Simulation summary

| formula | symmetry | method | result | experiment |
|---|---|---|---|---|
| LiMn2Ni2P12 | P21/m | r²SCAN | net spin moment 0.05 Bohr magnetons per atom | - |
| CaGe3Te4 | Pm-3m | r2SCAN+rVV10 | theoretical band-gap energy 0.47 eV | - |
| Bi2SnI2 | R-3m | vdW-DF3-opt2 | formation energy from the elements -0.26 eV/atom | - |
| double perovskite LiSr2ReO6 | I4/m | r2SCAN with independent particles and HSE06's gap, at long wavelengths | IPA birefringence Δn(0) in the static limit 0.003; independent-particle refractive index in the long-wavelength limit 2.22 | - |
| Cs2NiO2 | I4/mmm | r2SCAN+rVV10 | volume 25.4 Å³/atom | - |
| sodium hydroxide | Imm2 | r²SCAN | formation energy from the elements -1.40 eV/atom | NaOH (rhombic, Cmcm): formation enthalpy = -425 kJ/mol, or -1.47 eV/atom (298 K) |
| triclinic magnesium pyroborate | - | r2SCAN+rVV10 | volumetric mass density 2.95 g/cm³; energy relative to competing phases -16 meV/atom; cohesion energy 6.28 eV/atom | density = 2.92 g/cm³ (triclinic) |
| Sr2Fe2F10·H2O | Cmce | r2SCAN+U | volumetric mass density 3.92 g/cm³; energy relative to competing phases -11 meV/atom | - |